First-principles data

HfTiSiGe (Pmmm, orthorhombic) by DFT-PBE => average volume per atom 16.9 Å3/atom
TaNbP2 (Pc) by DFT-PBEsol (remark: without LO-TO splitting) => maximum zone-center phonon frequency (no LO-TO splitting) 418 cm⁻¹
RbMgBO3 (P6_3/mmc, hexagonal), neutral Mg vacancy, 36-atom cell by DFT-PBEsol => net spin magnetic moment per cell 1.923 μ_B, maximum local spin moment 0.112 μ_B
Y2AlN3 (R3, rhombohedral), neutral Al vacancy (site 2 of 2), 24-atom cell, from the pure elements by MACE-MPA-0 (machine-learned potential) (remark: doubtful: it relaxed to a cell whose proportions differ from the given one's by over 8%) => E_form 6.07 eV
NaFeO2 (C2/m, monoclinic), Zn-on-Na substitution, 1 in 8 by LDA+U => net spin magnetic moment per cell 1 μ_B, maximum local spin moment 4.173 μ_B
GeBiSbSe4, sheet by revPBE (remark: doubtful) => valence band maximum below the vacuum level 5.38 eV
scheelite HfGeO4, (001)-oriented surface, 7.8 Å film by MACE-MPA-0 (machine-learned potential) => γ_surf 0.89 J m⁻²
HfZrO4 (C2/m, monoclinic) by DFT-PBE => average volume per atom 14.5 Å3/atom
Cs2SnBrCl5 (I4mm, tetragonal) by PET-OMat-S (machine-learned potential) => v_t (polycrystal) 1.131 km s⁻¹, elastic-constant Debye temperature T_D 114.0 K
In2GaPAs2 (Cm, monoclinic), neutral In vacancy (next to 3 As and 1 P), 36-atom cell, from the pure elements by r²SCAN+D4 (remark: doubtful: it includes the strain energy of another functional's geometry) => E_form 4.01 eV
MnFe6 (C2/m, monoclinic), (001)-oriented surface, 7.2 Å film by DFT-PBEsol (remark: doubtful) => electron work function 4.56 eV
hexagonal CdTe, (10-10)-oriented surface, 12.1 Å film by DFT-PBE => electron affinity (EA) 4.12 eV; vs lab value: CdTe (zinc blende, F-43m): electron affinity 4.28 eV (300 K)
AlGa4AsSb4 (Cm) by PET-OMAD-S (machine-learned potential) => ΔH_f -0.15 eV/atom
RuNi (P4/mmm), (110) surface, 10.9 Å film by DFT-r2SCAN => γ_surf 2.80 J m⁻²
CdZn3O4 (P3m1, trigonal), (11-20)-oriented surface, 6.6 Å film by DFT-r2SCAN (remark: doubtful: it includes the strain energy of another functional's geometry) => γ_surf 0.96 J m⁻²
NbWSi4 (C2/m), (100) surface, 12.0 Å film by DFT-r2SCAN => electron work function 4.34 eV
PtNi4Al5 (P4/mmm, tetragonal), (110)-oriented surface, 4.1 Å film by DFT-r2SCAN => density of states within about 0.2 eV of the Fermi energy 0.685 states/eV per atom
Sc2O3 (R-3c, rhombohedral), (0001)-oriented surface, 4.7 Å film by DFT-PBE => electron affinity (EA) 1.35 eV
CoNi3Si8 (Pm-3m, cubic), neutral native Ni interstitial, 24-atom cell, from the pure elements by DFT (LDA) (remark: doubtful: it includes the strain energy of another functional's geometry) => E_form 0.67 eV
MgMn2Ir (Ama2), (100) surface, 6.7 Å film by DFT-PBE (remark: not the ground state) => density of states within about 0.2 eV of the Fermi energy 1.010 states/eV per atom, DOS spin polarization near E_F -24.25 %, maximum local spin moment 3.753 μ_B
bcc W, (111)-oriented surface, 3.6 Å film by DFT-PBEsol => electron work function 4.32 eV; vs lab value: work function 4.6 eV ((111) face, clean substrate before CO adsorption)
diamond-cubic Ge (Fd-3m, cubic), neutral interstitial H, 32-atom cell, from the pure elements by DFT-PBE (remark: doubtful: it includes the strain energy of another functional's geometry) => E_form 1.83 eV
Cu (Fm-3m, cubic), (111)-oriented surface, 10.3 Å film by DFT-PBEsol => density of states within about 0.2 eV of the Fermi energy 0.319 states/eV per atom
D019 MoCo3 (P63/mmc), (10-10) surface, 8.8 Å film by RPBE => electron work function 4.04 eV
In3GaSe3S (P3m1), neutral Ga vacancy, 32-atom cell, from the pure elements by r²SCAN+D3(BJ) => E_form 2.56 eV
ThGeSe (I4/mmm, tetragonal), Cl-on-Se substitution, 25% Cl by DFT (LDA) => density of states within about 0.4 eV of the Fermi energy 0.298 states/eV per atom
fcc Co, substitutional Sn, 1 in 27 by DFT-PBEsol (remark: doubtful) => net spin magnetic moment per cell 39.75 μ_B
W14TaMo (I-42m, tetragonal) by PET-OMat-S (machine-learned potential) => bulk elastic modulus 276 GPa
PdPtSe2S2, sheet by HSE06@PBE => calculated bandgap 2.07 eV
K2Be2AsP (P-6m2), (11-20) surface, 3.8 Å film by PET-MAD-S 1.6 (machine-learned potential) => γ_surf 0.53 J m⁻²
K4ZnAsP (R3m, rhombohedral), Al-on-Zn substitution, 1 in 4 by DFT-HSE06 => calculated maximum gap around the Fermi energy 0.865 eV, calculated E_LUMO − E_HOMO 0.000 eV, maximum local spin moment 0.024 μ_B
Ti2GeSi3 (C2, monoclinic), (100)-oriented surface, 6.3 Å film by DFT-PBE (remark: doubtful: it includes the strain energy of another functional's geometry) => γ_surf 1.74 J m⁻²